First-principles data

[r²SCAN+DMFT at 600 K with a fixed double counting, paramagnetic] orthorhombic MnCoSi (space group Pnma), double counting: fixed, bands: r2scan, kelvin: 600: paramagnet's gap by DMFT = 0.0 eV
[r²SCAN+DMFT at 600 K with a fixed double counting, paramagnetic] Ti2MnCo (space group Fm-3m), double counting: fixed, bands: r2scan, kelvin: 600: paramagnet's gap by DMFT = 0.0 eV, mass enhancement by DMFT = 1.28, electronic heat capacity coefficient γ by DMFT, per formula unit = 4.8 mJ/(mol K²), lasting local moment by DMFT = 0.14 μB, largest instantaneous local moment along one axis by DMFT = 1.69 μB
[PBEsol+DMFT at 600 K with a fixed double counting, paramagnetic] CrFeAl (space group P4/nmm), double counting: fixed, kelvin: 600: paramagnet's gap by DMFT = 0.0 eV, mass enhancement by DMFT = 2.60, electronic heat capacity coefficient γ by DMFT, per formula unit = 36.6 mJ/(mol K²), lasting local moment by DMFT = 1.30 μB, instantaneous local moment by DMFT = 2.12 μB
[r²SCAN+DMFT at 600 K with a fixed double counting, paramagnetic] Mg6Sc7Ti5S24 (space group P-3m1), double counting: fixed, bands: r2scan, kelvin: 600: paramagnet's gap by DMFT = 0.0 eV, paramagnet's largest lasting local moment along one axis by DMFT = 0.66 μB, largest instantaneous local moment along one axis by DMFT = 1.53 μB